DFT results

- K2Te (Fm-3m), -2% biaxial strain in the (001) plane: DFT (LDA) computed min. direct gap 2.138 eV
- antifluorite disodium telluride: DFT-PBEsol computed min. direct gap 2.006 eV